With DFT (r2SCAN), we obtain for SrAu2Ga2 (P4/nmm, no. 129) a plasma frequency along the a axis of 5.8 eV and a plasma energy along the c axis of 3.8 eV. With DFT (r2SCAN), we obtain for BaCuAl2 (Cmcm, no. 63) an ωp of 4.2 eV, a square root of the mean-square Fermi velocity of 0.58 ×10⁶ m/s, an electronic density of states N(EF) for both spin directions of 0.47 per eV per atom, a λ of 0.43, a transport electron-phonon coupling constant of 0.42 and a phonon energy ħω where cumulative λtr(ω) reaches λtr/2 of 17 meV. Calculations on Er2Mg3Ru (P4/mmm, no. 123) with DFT (r2SCAN) yield an ωp of 4.9 eV, a square root of the mean-square Fermi velocity of 0.73 ×10⁶ m/s, an electron–phonon coupling-weighted log-average phonon energy ħω_log of 15 meV, an Allen–Dynes root-mean-square phonon frequency ω2 of 19 meV, a λ⟨ω²⟩ of 79 meV² and a phonon energy ħω where cumulative λ(ω) reaches λ/2 of 18 meV. Calculations on cubic Laves phase dysprosium dialuminide with DFT (r2SCAN) yield an ωp of 3.7 eV, a square root of the mean-square Fermi velocity of 0.38 ×10⁶ m/s, an electron–phonon coupling-weighted log-average phonon energy ħω_log of 19 meV, an Allen–Dynes root-mean-square phonon frequency ω2 of 24 meV, a λ⟨ω²⟩ of 280 meV² and a phonon energy ħω where cumulative λ(ω) reaches λ/2 of 22 meV. Calculations on SrLaAg2Ge2 (P-3m1) with DFT (r2SCAN) yield an ωp of 2.9 eV, a square root of the mean-square Fermi velocity of 0.42 ×10⁶ m/s, an electronic density of states N(EF) for both spin directions of 0.46 per eV per atom, a λ of 0.38, a transport electron-phonon coupling constant of 0.40 and a phonon energy ħω where cumulative λtr(ω) reaches λtr/2 of 11 meV. Calculations on ZrPtGa (P-62c) with DFT (r2SCAN) yield a plasma frequency along the a axis of 1.1 eV and a plasma energy along the c axis of 2.9 eV. With DFT (r2SCAN), we obtain for ScZr3Sn2C2 (P3m1) an ωp of 4.2 eV, a square root of the mean-square Fermi velocity of 0.58 ×10⁶ m/s, an electron–phonon coupling-weighted log-average phonon energy ħω_log of 20 meV, an Allen–Dynes root-mean-square phonon frequency ω2 of 31 meV, a λ⟨ω²⟩ of 340 meV² and a phonon energy ħω where cumulative λ(ω) reaches λ/2 of 21 meV. With DFT (r2SCAN), we obtain for ScAg4 (I4/m, no. 87) an ωp of 4.4 eV, a square root of the mean-square Fermi velocity of 0.59 ×10⁶ m/s, an electron–phonon coupling-weighted log-average phonon energy ħω_log of 14 meV, an Allen–Dynes root-mean-square phonon frequency ω2 of 17 meV, a λ⟨ω²⟩ of 48 meV² and a phonon energy ħω where cumulative λ(ω) reaches λ/2 of 13 meV.